formula, symmetry, system, functional, remark, result
bixbyite In2O3, Ia-3, N in an interstitial position, r2SCAN, the spin is unsure; a lower state may be missing, "unpaired electrons (charge +3) 0.0; unpaired electrons (charge +2) 1; unpaired electrons (charge +1) 2; unpaired electrons (charge 0) 1; local moment on the N atom (charge +2, in its PAW sphere) 0.50 μB; local moment on the N atom (charge +1, in its PAW sphere) 0.78 μB"
alpha-Al2O3, -, Ru replacing Al, r2SCAN, the spin is unsure, "unpaired electrons (charge +2) 3; unpaired electrons (charge +1) 2; unpaired electrons (charge 0) 1; unpaired electrons (charge -1) 0.0; unpaired electrons (charge -5) 0.0; local moment on the Ru atom (charge +2, in its PAW sphere) 2.10 μB"
tetragonal ZrO2, -, Si replacing O, r2SCAN, -, unpaired electrons (charge +6) 0.0; unpaired electrons (charge +4) 0.0; unpaired electrons (charge -3) 1; unpaired electrons (charge -4) 0.0
FeSi-type RuSi, P2_13, Co in an interstitial position, r2SCAN, a lower state may be missing, "unpaired electrons (charge +1) 2; unpaired electrons (charge -1) 0.0; local moment on the Co atom (charge +1, in its PAW sphere) 1.04 μB"
B-Nb2O5, -, Li in an interstitial position, r2SCAN, a lower state may be missing, unpaired electrons (charge +1) 0.0; unpaired electrons (charge 0) 1
rhombohedral Sb2Te3, R-3m, W replacing Sb, r2SCAN+rVV10, the spin is unsure, "unpaired electrons (charge 0) 3; local moment on the W atom (charge 0, in its PAW sphere) 2.18 μB"
hexagonal La2O3, -, N in an interstitial position, r2SCAN, the spin is unsure; a lower state may be missing, "unpaired electrons (charge +3) 0.0; unpaired electrons (charge +2) 1; unpaired electrons (charge +1) 2; unpaired electrons (charge 0) 1; unpaired electrons (charge -1) 0.0; local moment on the N atom (charge +2, in its PAW sphere) 0.41 μB"
GaN, -, Pd replacing Ga, r2SCAN, the spin is unsure, "unpaired electrons (charge +2) 1; unpaired electrons (charge +1) 2; unpaired electrons (charge 0) 3; unpaired electrons (charge -1) 2; unpaired electrons (charge -2) 1; local moment on the Pd atom (charge +2, in its PAW sphere) 0.43 μB"
zinc blende GeSi, -, Rh replacing Ge, r2SCAN, -, "unpaired electrons (charge +1) 0.0; unpaired electrons (charge 0) 1; unpaired electrons (charge -1) 0.0; local moment on the Rh atom (charge 0, in its PAW sphere) 0.21 μB"
ferroelectric LiTaO3, R3c, B replacing Li, r2SCAN, -, unpaired electrons (charge +2) 0.0; unpaired electrons (charge +1) 1; unpaired electrons (charge 0) 0.0
sinoite (Si2ON2), -, Mn in an interstitial position, r2SCAN, a lower state may be missing, "unpaired electrons (charge +2) 5; unpaired electrons (charge +1) 4; unpaired electrons (charge -1) 4; unpaired electrons (charge -2) 1; local moment on the Mn atom (charge +2, in its PAW sphere) 4.54 μB; local moment on the Mn atom (charge +1, in its PAW sphere) 3.73 μB"
4H-SiC, -, "Co replacing Si, Wyckoff 2b site, 4-fold coordinated by C, mean neighbour distance 1.89 Å", r2SCAN, -, "unpaired electrons (charge +1) 0.0; unpaired electrons (charge 0) 1; unpaired electrons (charge -2) 3; local moment on the Co atom (charge 0, in its PAW sphere) 0.83 μB; local moment on the Co atom (charge -2, in its PAW sphere) 2.19 μB"
orthorhombic Ta3N5, -, Ti in an interstitial position, r2SCAN, the spin is unsure; a lower state may be missing, "unpaired electrons (charge +4) 0.0; unpaired electrons (charge +3) 1; unpaired electrons (charge +2) 2; unpaired electrons (charge +1) 1; unpaired electrons (charge 0) 0.0; local moment on the Ti atom (charge +3, in its PAW sphere) 0.65 μB"
h-BN, -, Pt in an interstitial position, r2SCAN+rVV10, the spin is unsure; a lower state may be missing, "unpaired electrons (charge +1) 1; unpaired electrons (charge 0) 0.0; unpaired electrons (charge -2) 0.0; local moment on the Pt atom (charge +1, in its PAW sphere) 0.56 μB"
Al7BN8, Cm, "C in an interstitial position, ordered phase of the alloy", r2SCAN, the spin is unsure; a lower state may be missing, "unpaired electrons (charge +4) 0.0; unpaired electrons (charge +2) 0.0; unpaired electrons (charge 0) 0.0; unpaired electrons (charge -1) 1; unpaired electrons (charge -2) 0.0; local moment on the C atom (charge -1, in its PAW sphere) 0.34 μB"
gamma-InSe, -, "Sn replacing Se, at the 3a Wyckoff position with 3 In nearest neighbours, average distance 2.65 Å", r2SCAN+rVV10, -, "unpaired electrons (charge 0) 0.0; unpaired electrons (charge -1) 1; unpaired electrons (charge -2) 0.0; local moment on the Sn atom (charge -1, in its PAW sphere) 0.20 μB"
β-Si3N4, P63/m, Zn on Si's site, r2SCAN, the spin is unsure, "unpaired electrons (charge 0) 2; unpaired electrons (charge -1) 1; unpaired electrons (charge -2) 0.0; local moment on the Zn atom (charge 0, in its PAW sphere) 0.05 μB; local moment on the Zn atom (charge -1, in its PAW sphere) 0.02 μB"
ZnO, -, C replacing O, r2SCAN, the spin is unsure, "unpaired electrons (charge +4) 0.0; unpaired electrons (charge +3) 1; unpaired electrons (charge +1) 3; unpaired electrons (charge 0) 2; unpaired electrons (charge -1) 1; local moment on the C atom (charge +3, in its PAW sphere) 0.24 μB"
InAl7N8, Cm, "Cd replacing In, ordered phase of the alloy", r2SCAN, -, unpaired electrons (charge 0) 1; unpaired electrons (charge -1) 0.0
CaF2, Fm-3m, B replacing Ca, r2SCAN, the spin is unsure, "unpaired electrons (charge +1) 0.0; unpaired electrons (charge -1) 0.0; unpaired electrons (charge -2) 1; unpaired electrons (charge -3) 2; local moment on the B atom (charge -2, in its PAW sphere) 0.28 μB; local moment on the B atom (charge -3, in its PAW sphere) 0.57 μB"
GeSi3, P-4m2, "Y replacing Si, ordered alloy, 2g site coordinated by 2 Si and 2 Ge, mean distance 2.38 Å", r2SCAN, -, "unpaired electrons (charge +1) 0.0; unpaired electrons (charge 0) 1; unpaired electrons (charge -1) 0.0; local moment on the Y atom (charge 0, in its PAW sphere) 0.06 μB"
Ge, -, Ru in an interstitial position, r2SCAN, the spin is unsure; a lower state may be missing, "unpaired electrons (charge -1) 1; local moment on the Ru atom (charge -1, in its PAW sphere) 0.49 μB"
1T-HfS2, P-3m1, Sn on S's site, r2SCAN+rVV10, the spin is unsure, unpaired electrons (charge +4) 0.0; unpaired electrons (charge +2) 2
In3AlAs4, P-43m, "Sb on In's site, an ordered alloy", r2SCAN+rVV10, -, "unpaired electrons (charge +2) 0.0; unpaired electrons (charge +1) 1; unpaired electrons (charge 0) 0.0; local moment on the Sb atom (charge +1, in its PAW sphere) 0.08 μB"
Aurivillius-phase SrBi2Ta2O9, Cmc21, In on Sr's site, r2SCAN, -, unpaired electrons (charge +1) 0.0; unpaired electrons (charge 0) 1; unpaired electrons (charge -1) 0.0
GaP, -, Si replacing Ga, r2SCAN, -, "unpaired electrons (charge +1) 0.0; unpaired electrons (charge 0) 1; local moment on the Si atom (charge 0, in its PAW sphere) 0.08 μB"
zinc-blende GaAs, F-43m, interstitial Ru, r2SCAN, the spin is unsure; a lower state may be missing, "unpaired electrons (charge +2) 0.0; unpaired electrons (charge +1) 1; unpaired electrons (charge 0) 2; local moment on the Ru atom (charge +1, in its PAW sphere) 0.82 μB; local moment on the Ru atom (charge 0, in its PAW sphere) 1.50 μB"
rhombohedral AlF3, -, W in an interstitial position, r2SCAN, the spin is unsure; a lower state may be missing, unpaired electrons (charge -1) 1; unpaired electrons (charge -2) 2
cubic AlP, -, Cr in an interstitial position, r2SCAN, a lower state may be missing, "unpaired electrons (charge +2) 4; unpaired electrons (charge +1) 5; local moment on the Cr atom (charge +2, in its PAW sphere) 3.10 μB; local moment on the Cr atom (charge +1, in its PAW sphere) 3.38 μB"
CuAu-ordered GaAlAs2, -, "Ag replacing Ga, ordered phase of the alloy", r2SCAN, the spin is unsure, "unpaired electrons (charge 0) 2; unpaired electrons (charge -1) 1; unpaired electrons (charge -2) 0.0; local moment on the Ag atom (charge 0, in its PAW sphere) 0.20 μB; local moment on the Ag atom (charge -1, in its PAW sphere) 0.11 μB"
HfZrO4, P-1, "B in an interstitial position, ordered phase of the alloy", r2SCAN, the spin is unsure; a lower state may be missing, "unpaired electrons (charge +3) 0.0; unpaired electrons (charge +1) 0.0; unpaired electrons (charge 0) 1; unpaired electrons (charge -1) 0.0; local moment on the B atom (charge 0, in its PAW sphere) 0.17 μB"
2H-WSe2, -, La replacing W, r2SCAN+rVV10, the spin is unsure, "unpaired electrons (charge 0) 1; unpaired electrons (charge -1) 2; unpaired electrons (charge -2) 1; unpaired electrons (charge -3) 0.0; local moment on the La atom (charge 0, in its PAW sphere) 0.05 μB; local moment on the La atom (charge -1, in its PAW sphere) 0.10 μB"